Relaxed structures from a DFT study of Mn on In's site at the intrinsic stacking fault on (111) in InP (F-43m)

They can include metastable forms, forms that only their symmetry keeps from distorting, and reference structures, such as a clean host or a free molecule. Many lattices were held, and may come from another functional. Learned potentials proposed many of the starting structures, and made any amorphous part.

A periodic cell with the fault and a point defect at one site (95 In, 1 Mn and 96 P atoms, charge -1, net moment 5 μB), relaxed in r2SCAN:
192
Lattice="12.6145 -7.283 0 0 14.566 0 0 0 27.4822" pbc="T T T"
P 0.003 0.002 2.547
P 4.203 0.002 2.548
P 2.103 3.64 2.549
P 6.307 -3.64 2.557
P 10.514 -3.642 2.558
P 8.409 0 2.558
P 6.306 3.641 2.558
P 10.513 3.643 2.558
P 0.001 7.283 2.558
P 4.205 7.283 2.558
P 8.411 7.283 2.558
P 2.103 10.927 2.558
In 8.411 -4.854 3.412
In 2.103 -1.208 3.411
In 6.302 -1.21 3.408
In 10.512 -1.214 3.412
In 0.005 2.425 3.411
In 4.201 2.425 3.411
In 8.409 2.429 3.412
In 2.103 6.064 3.409
In 6.308 6.068 3.412
In 10.518 6.073 3.408
In 0.002 9.712 3.412
In 4.205 9.712 3.412
P 8.411 -4.856 5.994
P 2.104 -1.214 5.994
P 6.308 -1.214 5.991
P 10.513 -1.214 5.994
P 0.001 2.427 5.994
P 4.206 2.427 5.994
P 8.411 2.427 5.994
P 2.104 6.068 5.992
P 6.309 6.069 5.994
P 10.514 6.069 5.991
P 0.001 9.71 5.994
P 4.206 9.71 5.994
In 10.514 -6.07 6.852
In 4.206 -2.427 6.852
In 8.41 -2.427 6.851
In 2.104 1.214 6.852
In 6.308 1.213 6.852
In 10.514 1.213 6.853
In 0.002 4.855 6.852
In 4.206 4.855 6.852
In 8.412 4.855 6.851
In 2.104 8.496 6.852
In 6.309 8.497 6.852
In 0.002 12.139 6.852
P 10.514 -6.071 9.43
P 4.207 -2.429 9.43
P 8.412 -2.429 9.43
P 2.105 1.212 9.43
P 6.31 1.212 9.43
P 10.514 1.212 9.431
P 0.002 4.854 9.43
P 4.207 4.854 9.43
P 8.412 4.854 9.43
P 2.105 8.495 9.43
P 6.309 8.495 9.431
P 0.002 12.137 9.43
In 6.31 -3.643 10.296
In 10.514 -3.643 10.295
In 0.002 -0.001 10.296
In 4.207 -0.001 10.295
In 8.412 -0.001 10.296
In 2.105 3.64 10.295
In 6.31 3.64 10.296
In 10.515 3.64 10.296
In 0.003 7.281 10.297
In 4.207 7.281 10.296
In 8.412 7.281 10.296
In 2.105 10.923 10.296
P 10.514 -3.644 12.876
P 0.002 -0.002 12.876
P 4.206 -0.002 12.876
P 8.411 -0.002 12.877
P 2.104 3.639 12.876
P 6.309 3.639 12.877
P 10.514 3.639 12.877
P 0.002 7.281 12.878
P 4.206 7.281 12.877
P 8.412 7.281 12.877
P 2.104 10.922 12.876
P 6.309 10.922 12.877
In 10.514 -6.072 13.744
In 4.206 -2.429 13.745
In 8.411 -2.43 13.744
In 2.104 1.212 13.745
In 6.308 1.211 13.745
In 10.513 1.212 13.744
In 0.002 4.852 13.744
In 4.206 4.853 13.744
In 8.411 4.853 13.744
In 2.104 8.495 13.745
In 6.309 8.494 13.744
In 0.002 12.136 13.745
P 10.515 -6.072 16.322
P 4.205 -2.428 16.322
P 8.411 -2.43 16.322
P 2.103 1.212 16.321
P 6.306 1.211 16.322
P 10.513 1.212 16.322
P 0.003 4.852 16.322
P 4.204 4.852 16.322
P 8.41 4.853 16.322
P 2.103 8.497 16.323
P 6.308 8.495 16.322
P 0.001 12.138 16.322
In 6.307 -3.643 17.185
In 10.515 -3.644 17.188
In 0.004 -0.001 17.195
In 4.203 -0.001 17.196
In 8.409 -0.001 17.185
In 2.104 3.637 17.195
In 6.306 3.639 17.188
In 10.514 3.64 17.186
In 0.001 7.28 17.185
In 4.206 7.28 17.186
In 8.412 7.281 17.185
In 2.103 10.926 17.19
P 6.305 -3.641 19.755
P 10.518 -3.645 19.757
P 0.008 0.004 19.761
P 4.196 0.004 19.761
P 8.407 0 19.755
P 2.102 3.632 19.761
P 6.3 3.637 19.757
P 10.514 3.642 19.756
P 0.001 7.28 19.756
P 4.204 7.28 19.756
P 8.412 7.283 19.755
P 2.102 10.934 19.76
In 8.41 -4.852 20.616
In 6.298 -1.209 20.619
In 10.509 -1.217 20.616
In 8.408 2.431 20.616
In 2.102 6.058 20.619
In 6.31 6.065 20.616
In 10.522 6.074 20.619
In 0.004 9.71 20.617
In 4.2 9.71 20.617
In 2.102 -1.21 20.669
In 0.001 2.427 20.663
In 4.203 2.426 20.665
P 8.414 -4.856 23.188
P 6.296 -1.207 23.19
P 10.515 -1.214 23.188
P 2.101 -1.096 23.223
P 0.081 2.382 23.216
P 4.112 2.378 23.219
P 8.401 2.427 23.188
P 2.102 6.06 23.19
P 6.301 6.067 23.188
P 10.521 6.075 23.19
P 0.001 9.721 23.189
P 4.201 9.722 23.189
In 10.553 -6.043 24.019
In 12.613 -2.474 24.019
In 4.156 -2.395 24.019
In 8.401 -2.421 24.031
Mn 2.092 1.234 24.023
In 6.26 1.24 24.02
In 10.511 1.218 24.035
In 4.204 4.806 24.02
In 8.416 4.861 24.031
In 2.102 8.49 24.031
In 6.305 8.499 24.035
In 0.046 12.17 24.019
P 2.101 1.217 26.488
P 10.521 -6.071 26.605
P 4.202 -2.416 26.605
P 8.41 -2.427 26.611
P 6.297 1.211 26.605
P 10.511 1.215 26.614
P 4.197 4.85 26.606
P 0.007 4.85 26.605
P 8.408 4.856 26.611
P 2.102 8.499 26.611
P 6.307 8.498 26.613
P 0.002 12.149 26.605
In 0.046 0.028 27.438
In 4.157 0.028 27.438
In 2.102 3.59 27.44
In 6.299 -3.634 27.456
In 10.519 -3.645 27.456
In 8.4 0.005 27.456
In 6.3 3.638 27.456
In 10.52 3.65 27.456
In 0.001 7.274 27.456
In 4.203 7.274 27.457
In 8.419 7.288 27.456
In 2.102 10.934 27.456

A periodic cell with the fault and a point defect at one site (95 In, 1 Mn and 96 P atoms, charge -1, net moment 5 μB), relaxed in r2SCAN:
192
Lattice="12.6145 -7.283 0 0 14.566 0 0 0 27.4822" pbc="T T T"
P 6.308 -3.642 2.568
P 10.512 -3.642 2.567
P 0 -0.001 2.567
P 4.205 -0.001 2.567
P 8.41 -0.001 2.567
P 2.102 3.641 2.567
P 6.307 3.641 2.567
P 10.511 3.641 2.568
P 0 7.283 2.568
P 4.205 7.283 2.567
P 8.409 7.282 2.567
P 2.102 10.924 2.567
In 8.41 -4.856 3.432
In 2.103 -1.214 3.432
In 6.307 -1.214 3.432
In 10.513 -1.215 3.432
In 0 2.427 3.432
In 4.205 2.427 3.432
In 8.409 2.427 3.432
In 2.103 6.068 3.431
In 6.307 6.068 3.432
In 10.512 6.069 3.432
In 0 9.711 3.432
In 4.205 9.711 3.433
P 8.412 -4.857 6.005
P 2.102 -1.212 6.003
P 6.307 -1.214 6.004
P 10.514 -1.215 6.005
P 0.002 2.426 6.003
P 4.203 2.426 6.003
P 8.408 2.426 6.006
P 2.103 6.068 6.004
P 6.306 6.068 6.005
P 10.513 6.069 6.004
P 0 9.712 6.006
P 4.205 9.713 6.006
In 10.516 -6.07 6.874
In 4.203 -2.424 6.875
In 8.41 -2.428 6.869
In 2.102 1.213 6.882
In 6.303 1.213 6.875
In 10.512 1.213 6.869
In 0.002 4.852 6.874
In 4.203 4.852 6.874
In 8.41 4.855 6.869
In 2.103 8.496 6.869
In 6.307 8.497 6.869
In 0.002 12.141 6.874
P 10.52 -6.073 9.443
P 4.203 -2.418 9.443
P 8.41 -2.428 9.439
P 2.102 1.214 9.441
P 6.298 1.21 9.443
P 10.512 1.214 9.439
P 0.007 4.849 9.442
P 4.198 4.849 9.443
P 8.409 4.855 9.439
P 2.103 8.497 9.439
P 6.307 8.497 9.439
P 0.001 12.147 9.443
In 6.303 -3.639 10.304
In 10.515 -3.643 10.308
In 8.405 0.002 10.305
In 6.305 3.64 10.307
In 10.516 3.644 10.305
In 0 7.278 10.304
In 4.205 7.278 10.305
In 8.414 7.285 10.305
In 2.103 10.927 10.308
In 0.007 0.004 10.353
In 4.197 0.005 10.355
In 2.103 3.633 10.352
P 6.301 -3.636 12.882
P 10.521 -3.647 12.883
P 8.402 0.004 12.882
P 0.091 0.053 12.912
P 4.108 0.057 12.915
P 2.103 3.539 12.912
P 6.299 3.637 12.883
P 10.518 3.647 12.882
P 0 7.277 12.881
P 4.205 7.276 12.882
P 8.416 7.287 12.882
P 2.103 10.935 12.884
In 10.558 -6.094 13.715
In 4.202 -2.372 13.715
In 8.416 -2.431 13.726
Mn 2.095 1.221 13.739
In 6.259 1.189 13.715
In 10.512 1.215 13.732
In 0.044 4.829 13.715
In 4.161 4.828 13.715
In 8.403 4.852 13.727
In 2.102 8.505 13.726
In 6.307 8.498 13.732
In 0.002 12.191 13.715
P 2.103 1.215 16.205
P 10.523 -6.076 16.307
P 4.206 -2.415 16.307
P 8.412 -2.428 16.312
P 6.298 1.208 16.307
P 10.513 1.214 16.316
P 0.011 4.85 16.307
P 4.195 4.85 16.307
P 8.409 4.854 16.312
P 2.103 8.499 16.312
P 6.308 8.497 16.316
P 0 12.151 16.307
In 10.521 -3.646 17.149
In 0.045 0.026 17.147
In 4.161 0.026 17.147
In 2.103 3.591 17.148
In 2.103 10.934 17.149
In 6.301 -3.634 17.157
In 8.401 0.003 17.157
In 6.3 3.637 17.15
In 10.52 3.648 17.157
In 0.003 7.274 17.157
In 4.204 7.274 17.157
In 8.42 7.286 17.157
P 6.308 -3.641 19.74
P 10.516 -3.644 19.735
P 0.002 0.001 19.736
P 4.204 0.001 19.736
P 8.41 -0.001 19.74
P 2.103 3.64 19.737
P 6.305 3.639 19.736
P 10.512 3.642 19.74
P 0.001 7.283 19.74
P 4.205 7.283 19.74
P 8.41 7.282 19.74
P 2.103 10.928 19.735
In 8.413 -4.855 20.592
In 2.103 -1.21 20.595
In 6.303 -1.211 20.592
In 10.513 -1.216 20.592
In 0.004 2.425 20.595
In 4.201 2.425 20.595
In 8.408 2.428 20.592
In 2.103 6.064 20.592
In 6.307 6.066 20.592
In 10.517 6.071 20.592
In 0.002 9.712 20.592
In 4.204 9.712 20.592
P 8.41 -4.855 23.174
P 2.102 -1.214 23.177
P 6.307 -1.214 23.175
P 10.512 -1.215 23.174
P 0 2.427 23.177
P 4.205 2.428 23.177
P 8.409 2.427 23.174
P 2.102 6.069 23.175
P 6.307 6.068 23.174
P 10.512 6.069 23.175
P 0 9.711 23.174
P 4.205 9.711 23.174
In 10.512 -6.07 24.034
In 4.205 -2.427 24.034
In 8.41 -2.428 24.033
In 2.103 1.214 24.034
In 6.307 1.213 24.034
In 10.512 1.214 24.032
In 0 4.855 24.034
In 4.204 4.855 24.034
In 8.41 4.855 24.033
In 2.103 8.497 24.033
In 6.308 8.496 24.032
In 0 12.138 24.034
P 10.511 -6.069 26.613
P 4.205 -2.428 26.613
P 8.409 -2.428 26.612
P 2.102 1.214 26.613
P 6.307 1.213 26.613
P 10.512 1.213 26.611
P 0 4.856 26.613
P 4.205 4.856 26.613
P 8.409 4.855 26.612
P 2.102 8.497 26.612
P 6.307 8.496 26.611
P -0.001 12.138 26.613
In 6.307 -3.642 27.474
In 10.512 -3.641 27.473
In 0 0 27.474
In 4.205 0 27.474
In 8.41 0 27.474
In 2.102 3.642 27.474
In 6.307 3.641 27.474
In 10.512 3.641 27.474
In 0 7.283 27.474
In 4.205 7.283 27.474
In 8.409 7.283 27.474
In 2.102 10.924 27.474

A periodic cell with the fault and a point defect at one site (95 In, 1 Mn and 96 P atoms, charge -1, net moment 5 μB), relaxed in r2SCAN:
192
Lattice="12.6145 -7.283 0 0 14.566 0 0 0 27.4822" pbc="T T T"
In 6.309 -3.644 0
In 10.514 -3.643 0
In 0.001 -0.002 0
In 4.205 -0.001 0
In 8.41 -0.001 -0.002
In 2.103 3.64 0
In 6.307 3.64 0
In 10.513 3.641 0
In 0 7.282 -0.001
In 4.206 7.282 -0.002
In 8.411 7.281 0
In 2.104 10.924 0
P 6.311 -3.642 2.573
P 10.516 -3.643 2.572
P 0.002 0 2.571
P 4.205 0 2.572
P 8.411 0.001 2.571
P 2.103 3.64 2.572
P 6.307 3.641 2.572
P 10.514 3.644 2.572
P 0.002 7.285 2.572
P 4.207 7.283 2.571
P 8.414 7.283 2.572
P 2.104 10.927 2.572
In 8.415 -4.856 3.441
In 2.102 -1.212 3.446
In 6.308 -1.213 3.436
In 10.514 -1.215 3.436
In 0.002 2.425 3.446
In 4.204 2.427 3.441
In 8.412 2.429 3.436
In 2.104 6.069 3.436
In 6.31 6.07 3.436
In 10.516 6.071 3.446
In 0.002 9.713 3.44
In 4.206 9.712 3.436
P 8.42 -4.858 6.011
P 2.096 -1.207 6.012
P 6.307 -1.211 6.007
P 10.515 -1.214 6.007
P 0.002 2.42 6.013
P 4.199 2.425 6.011
P 8.413 2.431 6.007
P 2.104 6.069 6.007
P 6.311 6.072 6.007
P 10.522 6.076 6.012
P 0.002 9.72 6.009
P 4.206 9.714 6.007
In 10.517 -6.07 6.919
In 4.197 -2.42 6.87
In 8.409 -2.429 6.868
In 2.101 1.213 6.92
In 6.307 1.219 6.868
In 10.518 1.215 6.867
In 0.002 4.846 6.87
In 4.209 4.854 6.868
In 8.421 4.863 6.87
In 2.1 8.498 6.867
In 6.311 8.503 6.868
In 0.002 12.143 6.916
P 4.197 -2.421 9.44
P 8.418 -2.432 9.439
P 6.3 1.211 9.439
P 10.513 1.222 9.438
P 0.001 4.845 9.44
P 4.198 4.851 9.439
P 8.419 4.862 9.44
P 2.103 8.504 9.439
P 6.315 8.495 9.439
P 10.609 -6.125 9.473
P 2.005 1.157 9.474
P 0 12.24 9.469
In 10.516 -3.695 10.274
In 6.302 -3.636 10.284
In 4.157 0.026 10.274
In 8.41 0 10.29
In 2.1 3.587 10.274
In 6.314 3.646 10.284
In 10.556 3.669 10.274
In 0.001 7.276 10.284
In 4.206 7.283 10.29
In 8.458 7.309 10.274
In 2.06 10.952 10.274
Mn -0.001 14.554 10.299
P 0.001 0 12.765
P 10.512 -3.652 12.866
P 6.305 -3.639 12.87
P 4.195 0.008 12.866
P 8.41 0.001 12.874
P 2.103 3.631 12.866
P 6.309 3.644 12.87
P 10.522 3.648 12.866
P 0 7.282 12.87
P 4.205 7.285 12.874
P 8.42 7.291 12.866
P 2.092 10.931 12.866
In 10.556 -6.094 13.71
In 4.197 -2.421 13.712
In 8.417 -2.433 13.72
In 2.059 1.19 13.711
In 6.298 1.213 13.72
In 10.514 1.224 13.72
In 0 4.848 13.712
In 4.197 4.851 13.72
In 8.417 4.861 13.712
In 2.1 8.507 13.72
In 6.316 8.496 13.72
In 0 12.189 13.711
P 10.514 -6.07 16.305
P 4.203 -2.427 16.304
P 8.41 -2.428 16.309
P 2.098 1.213 16.306
P 6.305 1.214 16.309
P 10.511 1.216 16.309
P -0.001 4.855 16.304
P 4.203 4.855 16.309
P 8.409 4.856 16.304
P 2.101 8.499 16.309
P 6.308 8.497 16.309
P -0.001 12.142 16.306
In 6.305 -3.64 17.159
In 10.513 -3.645 17.159
In -0.001 0.001 17.167
In 4.2 0.001 17.159
In 8.409 0.001 17.16
In 2.099 3.638 17.159
In 6.308 3.643 17.159
In 10.513 3.646 17.159
In -0.001 7.282 17.159
In 4.204 7.284 17.16
In 8.413 7.284 17.159
In 2.099 10.929 17.159
P 10.512 -3.642 19.741
P 4.203 -0.002 19.741
P 8.408 -0.001 19.742
P 2.1 3.641 19.741
P 6.306 3.64 19.74
P 10.51 3.641 19.741
P -0.001 7.282 19.741
P 4.203 7.282 19.742
P 8.409 7.281 19.741
P 2.102 10.924 19.741
P 6.306 10.923 19.741
P -0.001 14.565 19.748
In 12.613 -4.856 20.602
In 6.306 -1.215 20.6
In 10.511 -1.215 20.599
In 4.203 2.426 20.598
In 8.408 2.427 20.6
In 2.101 6.068 20.6
In 6.306 6.068 20.599
In 10.511 6.068 20.602
In -0.001 9.71 20.599
In 4.204 9.71 20.6
In 8.409 9.709 20.598
In 2.102 13.351 20.603
P 6.307 -1.216 23.179
P 10.512 -1.215 23.179
P 0 2.426 23.181
P 4.204 2.426 23.177
P 8.409 2.426 23.179
P 2.102 6.068 23.179
P 6.307 6.067 23.178
P 10.511 6.067 23.181
P 0 9.709 23.178
P 4.205 9.709 23.179
P 8.409 9.709 23.178
P 2.103 13.35 23.181
In 8.41 -2.43 24.041
In 2.103 1.212 24.041
In 6.307 1.211 24.04
In 10.511 1.213 24.04
In 0 4.854 24.042
In 4.204 4.853 24.04
In 8.409 4.853 24.042
In 2.103 8.496 24.041
In 6.307 8.494 24.04
In 10.511 8.495 24.041
In 0 12.136 24.041
In 4.205 12.136 24.042
P 10.513 -6.071 26.617
P 4.206 -2.43 26.618
P 8.411 -2.43 26.616
P 2.103 1.212 26.616
P 6.307 1.212 26.616
P 10.512 1.213 26.616
P 0.001 4.854 26.617
P 4.205 4.854 26.616
P 8.41 4.853 26.617
P 2.103 8.496 26.617
P 6.308 8.495 26.616
P 0.001 12.137 26.617

A periodic cell with the fault and a point defect at one site (95 In, 1 Mn and 96 P atoms, charge -1, net moment 5 μB), relaxed in r2SCAN:
192
Lattice="12.6145 -7.283 0 0 14.566 0 0 0 27.4822" pbc="T T T"
P 6.307 -3.641 2.563
P 10.512 -3.641 2.563
P 0 0 2.565
P 4.205 0 2.563
P 8.41 0 2.564
P 2.103 3.642 2.563
P 6.308 3.642 2.563
P 10.512 3.641 2.563
P 0 7.283 2.563
P 4.205 7.283 2.564
P 8.409 7.283 2.563
P 2.103 10.924 2.563
In 8.41 -4.855 3.424
In 2.103 -1.214 3.425
In 6.307 -1.214 3.426
In 10.513 -1.214 3.426
In 0 2.428 3.425
In 4.205 2.428 3.424
In 8.41 2.428 3.426
In 2.103 6.069 3.426
In 6.308 6.069 3.426
In 10.512 6.069 3.425
In 0 9.711 3.424
In 4.205 9.711 3.426
P 8.41 -4.855 6
P 2.103 -1.214 6
P 6.307 -1.214 6.002
P 10.513 -1.214 6.002
P 0 2.428 6
P 4.205 2.428 6
P 8.41 2.428 6.002
P 2.102 6.069 6.002
P 6.308 6.069 6.002
P 10.512 6.069 6
P 0 9.711 6
P 4.205 9.711 6.002
In 10.513 -6.069 6.865
In 4.205 -2.427 6.867
In 8.41 -2.428 6.866
In 2.102 1.214 6.865
In 6.307 1.214 6.866
In 10.513 1.214 6.866
In 0 4.855 6.867
In 4.205 4.855 6.866
In 8.411 4.856 6.867
In 2.102 8.497 6.866
In 6.308 8.497 6.866
In 0 12.139 6.865
P 10.515 -6.071 9.435
P 4.203 -2.427 9.439
P 8.411 -2.429 9.438
P 2.101 1.212 9.435
P 6.306 1.213 9.438
P 10.513 1.215 9.438
P 0 4.852 9.439
P 4.204 4.854 9.438
P 8.412 4.856 9.439
P 2.102 8.498 9.438
P 6.309 8.496 9.438
P 0 12.14 9.435
In 6.306 -3.641 10.306
In 10.513 -3.646 10.312
In 0.001 0 10.319
In 4.202 0.001 10.311
In 8.41 0 10.306
In 2.103 3.637 10.312
In 6.309 3.642 10.306
In 10.516 3.643 10.312
In 0 7.281 10.306
In 4.205 7.283 10.306
In 8.414 7.284 10.312
In 2.099 10.926 10.312
P 10.513 -3.651 12.886
P 6.306 -3.642 12.882
P 0.001 -0.001 12.885
P 4.197 0.003 12.886
P 8.41 -0.001 12.882
P 2.102 3.632 12.886
P 6.309 3.642 12.882
P 10.52 3.646 12.886
P 0 7.281 12.882
P 4.205 7.282 12.882
P 8.418 7.286 12.886
P 2.095 10.929 12.886
In 8.413 -2.431 13.746
In 6.304 1.211 13.746
In 10.513 1.218 13.746
In 4.201 4.852 13.746
In 2.102 8.501 13.746
In 6.312 8.494 13.746
In 10.519 -6.074 13.795
In 4.202 -2.427 13.75
In 2.096 1.209 13.796
In 0 4.851 13.75
In 8.413 4.856 13.75
In 0 12.146 13.796
P 4.195 -2.422 16.326
P 8.416 -2.432 16.324
P 6.302 1.211 16.324
P 10.514 1.22 16.324
P 0.001 4.843 16.326
P 4.201 4.851 16.324
P 8.421 4.861 16.326
P 2.102 8.503 16.324
P 6.315 8.494 16.324
P 10.604 -6.122 16.355
P 2.013 1.161 16.355
P 0.001 12.244 16.356
In 10.513 -3.694 17.153
In 6.3 -3.637 17.164
Mn 0.001 0.001 17.166
In 4.16 0.026 17.153
In 8.411 0 17.168
In 2.103 3.589 17.153
In 6.316 3.646 17.164
In 10.558 3.668 17.153
In 0.001 7.273 17.164
In 4.206 7.283 17.168
In 8.456 7.308 17.153
In 2.058 10.951 17.153
P 0 0 19.629
P 6.309 -3.643 19.744
P 10.52 -3.649 19.739
P 4.195 -0.004 19.739
P 8.41 0 19.747
P 2.095 3.634 19.739
P 6.307 3.64 19.744
P 10.515 3.651 19.739
P 0.001 7.284 19.744
P 4.205 7.283 19.747
P 8.42 7.279 19.739
P 2.101 10.934 19.739
In 8.417 -4.86 20.589
In 2.057 -1.188 20.575
In 6.298 -1.21 20.589
In 10.514 -1.224 20.589
In 0.001 2.375 20.575
In 4.198 2.423 20.589
In 8.418 2.434 20.589
In 2.101 6.059 20.589
In 6.317 6.072 20.589
In 10.558 6.095 20.575
In 0.001 9.719 20.589
In 4.197 9.717 20.589
P 8.412 -4.857 23.174
P 2.101 -1.213 23.165
P 6.307 -1.214 23.173
P 10.513 -1.214 23.173
P 0 2.426 23.165
P 4.203 2.426 23.174
P 8.41 2.428 23.173
P 2.102 6.069 23.173
P 6.308 6.069 23.173
P 10.514 6.07 23.165
P 0 9.713 23.174
P 4.205 9.711 23.173
In 10.517 -6.072 24.027
In 4.2 -2.425 24.024
In 8.41 -2.429 24.027
In 2.098 1.211 24.027
In 6.307 1.214 24.027
In 10.513 1.214 24.027
In 0 4.849 24.024
In 4.205 4.854 24.027
In 8.415 4.858 24.024
In 2.102 8.498 24.027
In 6.309 8.497 24.027
In 0 12.144 24.027
P 10.512 -6.069 26.609
P 4.204 -2.427 26.607
P 8.41 -2.427 26.609
P 2.102 1.214 26.609
P 6.308 1.214 26.609
P 10.512 1.214 26.609
P 0 4.855 26.607
P 4.205 4.856 26.609
P 8.41 4.856 26.607
P 2.103 8.497 26.609
P 6.307 8.497 26.609
P 0 12.139 26.609
In 6.307 -3.641 27.466
In 10.513 -3.642 27.467
In 0 0 27.468
In 4.205 0 27.467
In 8.41 0 27.467
In 2.102 3.641 27.467
In 6.308 3.642 27.466
In 10.512 3.642 27.467
In 0 7.282 27.466
In 4.205 7.283 27.467
In 8.41 7.283 27.467
In 2.102 10.925 27.467

A periodic cell with the fault and a point defect at one site (95 In, 1 Mn and 96 P atoms, charge -1, net moment 5 μB), relaxed in r2SCAN:
192
Lattice="12.6145 -7.283 0 0 14.566 0 0 0 27.4822" pbc="T T T"
P -0.001 0 2.451
P 6.308 -3.642 2.562
P 10.519 -3.647 2.557
P 4.195 -0.003 2.557
P 8.409 0.001 2.564
P 2.094 3.635 2.557
P 6.305 3.641 2.562
P 10.513 3.652 2.557
P -0.001 7.285 2.562
P 4.204 7.283 2.564
P 8.418 7.28 2.557
P 2.1 10.935 2.557
In 8.416 -4.859 3.407
In 2.058 -1.188 3.393
In 6.297 -1.21 3.407
In 10.513 -1.223 3.407
In -0.001 2.377 3.393
In 4.197 2.424 3.407
In 8.417 2.435 3.407
In 2.1 6.06 3.407
In 6.316 6.073 3.408
In 10.556 6.095 3.393
In 0 9.719 3.407
In 4.197 9.718 3.407
P 8.412 -4.856 5.992
P 2.101 -1.212 5.984
P 6.307 -1.213 5.991
P 10.513 -1.213 5.991
P 0 2.426 5.984
P 4.203 2.427 5.992
P 8.41 2.429 5.991
P 2.102 6.07 5.991
P 6.308 6.07 5.991
P 10.514 6.071 5.984
P 0 9.714 5.992
P 4.205 9.712 5.991
In 10.517 -6.071 6.845
In 4.2 -2.424 6.842
In 8.41 -2.428 6.845
In 2.098 1.212 6.845
In 6.306 1.215 6.845
In 10.513 1.215 6.845
In 0 4.85 6.842
In 4.205 4.855 6.845
In 8.415 4.859 6.842
In 2.102 8.498 6.845
In 6.308 8.498 6.845
In 0 12.144 6.845
P 10.513 -6.068 9.427
P 4.205 -2.427 9.424
P 8.411 -2.427 9.426
P 2.103 1.215 9.427
P 6.308 1.215 9.427
P 10.513 1.215 9.426
P 0.001 4.856 9.424
P 4.205 4.856 9.426
P 8.411 4.856 9.425
P 2.103 8.498 9.426
P 6.308 8.498 9.426
P 0.001 12.139 9.427
In 6.308 -3.64 10.288
In 10.513 -3.641 10.289
In 0.001 0.001 10.29
In 4.205 0.001 10.289
In 8.41 0.001 10.289
In 2.103 3.642 10.289
In 6.309 3.643 10.288
In 10.513 3.643 10.289
In 0.001 7.283 10.288
In 4.206 7.284 10.289
In 8.411 7.284 10.289
In 2.103 10.926 10.289
P 6.308 -3.641 12.872
P 10.513 -3.641 12.873
P 0.001 0.001 12.873
P 4.206 0 12.873
P 8.41 0.001 12.873
P 2.103 3.642 12.873
P 6.308 3.642 12.873
P 10.513 3.642 12.873
P 0.001 7.284 12.872
P 4.206 7.284 12.873
P 8.41 7.283 12.873
P 2.103 10.925 12.873
In 10.513 -6.069 13.737
In 4.206 -2.427 13.738
In 8.41 -2.427 13.737
In 2.103 1.214 13.737
In 6.308 1.215 13.737
In 10.513 1.214 13.737
In 0.001 4.856 13.738
In 4.205 4.856 13.737
In 8.41 4.856 13.738
In 2.103 8.497 13.737
In 6.308 8.498 13.737
In 0.001 12.139 13.737
P 10.513 -6.069 16.318
P 4.206 -2.427 16.318
P 8.411 -2.427 16.318
P 2.103 1.214 16.318
P 6.307 1.214 16.318
P 10.513 1.215 16.318
P 0.001 4.856 16.319
P 4.205 4.855 16.318
P 8.41 4.856 16.319
P 2.103 8.498 16.318
P 6.308 8.497 16.318
P 0.001 12.139 16.318
In 6.308 -3.641 17.182
In 10.513 -3.641 17.181
In 0.001 0.001 17.182
In 4.205 0.001 17.182
In 8.41 0.001 17.18
In 2.103 3.642 17.182
In 6.308 3.642 17.182
In 10.513 3.643 17.181
In 0.001 7.284 17.182
In 4.206 7.284 17.18
In 8.411 7.284 17.181
In 2.103 10.926 17.181
P 6.309 -3.642 19.754
P 10.514 -3.642 19.754
P 0 0.001 19.753
P 4.203 0 19.754
P 8.41 0.001 19.752
P 2.101 3.641 19.754
P 6.305 3.641 19.755
P 10.513 3.644 19.754
P 0 7.286 19.754
P 4.205 7.284 19.752
P 8.412 7.283 19.754
P 2.102 10.928 19.754
In 8.413 -4.856 20.623
In 2.1 -1.212 20.629
In 6.306 -1.213 20.618
In 10.513 -1.214 20.618
In 0 2.426 20.629
In 4.202 2.427 20.623
In 8.411 2.429 20.618
In 2.102 6.069 20.618
In 6.309 6.07 20.618
In 10.515 6.071 20.628
In 0 9.714 20.623
In 4.204 9.712 20.618
P 8.417 -4.86 23.192
P 2.094 -1.209 23.195
P 6.305 -1.213 23.188
P 10.512 -1.215 23.188
P -0.001 2.419 23.195
P 4.196 2.423 23.193
P 8.41 2.43 23.188
P 2.101 6.068 23.188
P 6.309 6.07 23.188
P 10.52 6.074 23.195
P -0.001 9.72 23.192
P 4.203 9.713 23.188
In 8.407 -2.43 24.049
In 6.305 1.218 24.049
In 10.515 1.214 24.049
In 4.206 4.853 24.049
In 2.098 8.497 24.049
In 6.309 8.5 24.049
In 10.515 -6.071 24.102
In 4.195 -2.422 24.052
In 2.098 1.212 24.103
In -0.001 4.845 24.052
In 8.419 4.861 24.052
In -0.001 12.143 24.102
P 4.194 -2.422 26.623
P 8.415 -2.432 26.621
P 6.299 1.211 26.621
P 10.512 1.222 26.621
P -0.001 4.845 26.623
P 4.197 4.851 26.621
P 8.418 4.861 26.623
P 2.1 8.505 26.621
P 6.313 8.494 26.621
P 10.604 -6.123 26.656
P 2.005 1.159 26.657
P 12.613 4.963 26.656
In 10.513 -3.694 27.452
In 6.299 -3.637 27.463
In 4.157 0.026 27.452
In 8.408 0 27.467
In 2.1 3.588 27.452
In 6.313 3.646 27.463
In 10.556 3.669 27.453
In -0.001 7.275 27.463
In 4.204 7.283 27.467
In 8.455 7.308 27.453
Mn 12.61 7.281 27.475
In 2.057 10.953 27.453
